First-principles data

Formula  Functional  Ga-H internuclear distance to the outgoing ligand in the undissociated reactant [Å]  Total WMBO to the leaving ligand  Relaxed force constant of the dissociating bond [N/m]  q$_{Bader}$(leaving ligand) in the reactant [e]  Electronic dissociation energy to unrelaxed fragments [kJ/mol]
gas-phase reaction GaH2F → GaHF + H  PBE0-D3(BJ)  1.540  0.92  242  -0.35  334